Calculated properties

According to HSE06 ΔSCF on r2SCAN+rVV10 geometries, an In atom (in CH5InN; bonded to N and C, and to 2 O of the surface) of the adsorbed product of the step O-InMe2* + NH3 → O-InMe(NH2)* + CH4 (earlier: InMe3 binds at O-H and loses Me as CH4) on OH-terminated α-cristobalite SiO2(101) bearing 4.9 single Si–OH groups per square nanometer (surface coverage 0.61 nm⁻²) (remark: not checked against measurements; the product may have lower forms) has an In 3d5/2 binding energy shift relative to In bonded to 3 C in gas-phase trimethylindium of 0.70 eV.
At the PBEsol ΔSCF on r2SCAN+rVV10 geometries level, a surface In atom (bonded to 3 P, and to Si of the adsorbate; 0.2 Å below the adsorbate-free surface's top heavy atom) beside the adsorbed product of the step Si2Cl6 → SiCl3* + SiCl3* (SiCl3 = trichlorosilyl) on clean InP(110) slab (surface coverage 0.68 nm⁻²) (remark: its lab check passed, but had no case like this; the product may have lower forms) shows a binding energy offset of the indium 3d5/2 photoemission peak from the substrate's own peak of 0.08 eV.
According to PBEsol ΔSCF on r2SCAN+rVV10 geometries, a surface In atom (bonded to 5 O; 1.5 Å below the adsorbate-free surface's top heavy atom) beside the adsorbed product of the step O-H* + InMe3 → O-InMe2* + CH4 on hydroxylated bixbyite In2O3(111), with 3.4 bridging OH per nm² (coverage 0.56 per nm²) (remark: its lab check passed, but had no case like this; the product may have lower forms) has a binding energy offset of the indium 3d5/2 photoemission peak from the substrate's own peak of 0.48 eV.